DFT results

| crystal | system | functional | remark | result |
|---|---|---|---|---|
| sinoite (disilicon dinitride oxide) | rhenium-for-silicon substitution | r2SCAN with HSE06 band edges | a further charge may be stable | maximum stable charge state, q_max 2 e |
| gas-phase reaction Al(CH3)2F → Al(CH2)F + CH4 | - | ωB97M-V//PBE0-D3(BJ) | not checked against measurements; the program warned about an electronic state | enthalpy change for the reaction at 298 K 301.4 kJ mol⁻¹ |
| gaseous RuFCl3 | name: trichlorofluororuthenium | binary-encounter-Bethe (BEB) theory on Hartree-Fock orbitals with an ωB97M-V threshold | not checked against measurements; Hartree-Fock's electronic state may differ from DFT's; a ground state's spin is unsure | electron-impact TICS at 12 eV 0.393 Å²; electron-impact TICS at 15 eV 1.40 Å²; electron-impact TICS at 20 eV 4.30 Å²; electron-impact TICS at 30 eV 8.74 Å²; electron-impact TICS at 50 eV 12.7 Å²; electron-impact TICS at 70 eV 13.7 Å² |
| polar orthorhombic (Pca21) HfO2 with Sr on 3.12% of the cation sites and compensating vacancies on 1.56% of the O sites | clamped to the polar phase's (111) plane at -3% biaxial strain, in its own lowest orientation, one quasi-random Hf31SrO63 cell | HSE06 on r2SCAN+rVV10 geometries | not checked against measurements | calculated band-gap energy (counting any defect levels) 5.28 eV |
| surface reaction SiHN(C(CH3)(NCH3))(CH3)(ads) → Me-amd(ads) + SiH(ads) on CoSi(100) (Co/Si termination) | Me-amd: N,N'-dimethylacetamidinate | RPBE//rev-vdW-DF2 | - | energy barrier for the surface reaction from the adsorbed initial state 0.04 eV |
| otherwise H-covered 4H-SiC(0001) | reaction NH2* → NH* + H* (decomposition of an adsorbed fragment; the group's H moves to a surface Si atom that is two bonds from its site) at two neighbouring top atoms (Si-NH2 and bare Si), lateral cell area of 0.98 nm² | HSE06-D3(BJ)//r2SCAN+rVV10 | not checked against measurements | reaction energy (negative = exothermic) 1.07 eV |
| (0001) face of bare cobalt | ordered monolayer of the phosphonic acid C4H11O3P (R-PO(OH)2 → RPO3H* + ½ H2, R = butyl), 4.76 × 10¹⁴ molecules/cm², 1 per cell | BEEF-vdW on rev-vdW-DF2 geometries | this kind of calculation missed its lab check; such changes were mostly too negative | work function difference (coated minus uncoated) -1.54 eV |
| bare molybdenum(110) | MoOCl4 adsorbed on a full inhibitor layer of (dimethylamino)trimethylsilane (bound by SiMe3(NMe2) → SiC5H14N* + ½ H2; 2.0 per nm²), slab cell with a surface area of 1.54 nm² | optB88-vdW//r2SCAN+rVV10 | not checked against measurements; the inhibitors move aside, over an unknown barrier | adsorption energy of the intact molecule, negative when bound -3.08 eV |